Calculated properties

We ran optB88-vdW//rev-vdW-DF2 on NH3 adsorbed on Ru(0001) precovered with 1.3 dmpd per nm² (1.59 nm² cell, dmpd: 2,4-dimethylpentadienyl) (remark: the same calculation in rev-vdW-DF2 missed its lab check on clean surfaces; the clean surface's cell may differ in width) and found that its E_ads − E_ads(clean surface), positive if weaker is 0.30 eV.
When Mo(PhEt)2 adsorbed on Mo(110) precovered with 9.1 NH per nm² (1.75 nm² cell, PhEt: ethylbenzene) is calculated with rev-vdW-DF2 (remark: this method missed its lab check on clean surfaces; the program warned about an electronic state; it binds differently on the clean surface), the E_ads − E_ads(clean surface), positive if weaker is 1.34 eV.